First-principles data

Li2BaSbP [I4mm] by LAK => electron band mass 0.41 m₀
KLi2Sb [R3m] by MS0 => electron band mass 0.26 m₀
ordered Mg₀.₄Cd₀.₂Zn₀.₄Se [I-4m2] by HSE06 => electron band mass 0.16 m₀
Ga₂AlP₂As [Cm] by TASK (remark: doubtful) => electron band mass 0.35 m₀
MgAg₂GeSe₄ [I-4] by PBEsol => electron band mass 0.07 m₀
GaBP₂ [P-4m2] by LDA (remark: doubtful: the gap is so narrow that the bands may be inverted) => electron band mass 0.24 m₀
TaIrGe [F-43m] by PBEsol => electron band mass 0.26 m₀
ordered PbZn₁.₅Cd₀.₅O₃ [C2] by r2SCAN => electron band mass 0.87 m₀